[HSE06] LiScTeSe (P3m1): theoretical minimum vertical gap between the valence and conduction bands = 2.37 eV, theoretical band gap with SOC = 1.53 eV
[HSE06] KHBr₂ (I4/mcm): theoretical minimum vertical gap between the valence and conduction bands = 5.54 eV, mass density = 2.87 g cm⁻³
[HSE06] NbSBr3 (C2): theoretical minimum vertical gap between the valence and conduction bands = 2.86 eV
[HSE06] LaGeAsO₆ (P312): theoretical minimum vertical gap between the valence and conduction bands = 6.07 eV
[HSE06] K₂NaZn₃P₃ (P-6m2): theoretical minimum vertical gap between the valence and conduction bands = 1.55 eV
[HSE06] ScAlCl6 (R3): theoretical minimum vertical gap between the valence and conduction bands = 5.40 eV
[PBE0] Mg₂ZnTeO₆ (P1): theoretical minimum vertical gap between the valence and conduction bands = 5.33 eV
[HSE06] Tl₂WO₄ (C2): theoretical minimum vertical gap between the valence and conduction bands = 4.51 eV
[HSE06] ordered Rb₀.₅Li₀.₅Cl (Cmcm): theoretical minimum vertical gap between the valence and conduction bands = 6.56 eV
[optB86b-vdW] ordered TeI₀.₇₅Cl₀.₂₅ (Pm): theoretical minimum vertical gap between the valence and conduction bands = 0.82 eV
[HSE06] CaRe₂O₈ (P4/nnc): theoretical minimum vertical gap between the valence and conduction bands = 5.61 eV
[HSE06] cubic ScN: theoretical minimum vertical gap between the valence and conduction bands = 2.00 eV; vs experiment: smallest direct gap 2.1 eV (rock-salt)
[HSE06] SnCN₂ (R-3m): theoretical minimum vertical gap between the valence and conduction bands = 2.30 eV, theoretical band gap with SOC = 1.01 eV
[HSE06] Ba(N3)2 (C2/m): theoretical minimum vertical gap between the valence and conduction bands = 4.96 eV
[r2SCAN] CsBF₄ (I4₁/amd): theoretical minimum vertical gap between the valence and conduction bands = 8.83 eV
[r2SCAN+rVV10] KLi2As (Pmmn): theoretical minimum vertical gap between the valence and conduction bands = 1.21 eV